Computed values

Task: estimate the rVV10 result for CSe2 in Pa-3.
Answer: effective mass of electrons 1.66 mₑ